DFT results

Pd₅In₆ (#12), neutral In vacancy (V_In) (13-fold site), 33-atom host supercell by HSE06 => density of states N(E) averaged over approximately EF ± 0.4 eV 0.304 states/eV per atom
RbYIn₂Cl₆ (#146), neutral Cl vacancy (V_Cl) (site 2 of 2), 30-atom host supercell by PBEsol => net magnetic moment of the simulation cell (spin only) 1 μB, max. atomic spin moment ms 0.193 μB